First-principles data

[HSE] Cd2HgZn2Se5 [R3m]: calculated band gap E_g = 1.06 eV